First-principles data

We ran DFT-PBE on TbMo2CrFe9 (Imm2) and found that its formation energy is -0.01 eV/atom.

When a freestanding sheet of Ta2MoS5Se is calculated with DFT-PBE, the formation energy is -0.96 eV/atom.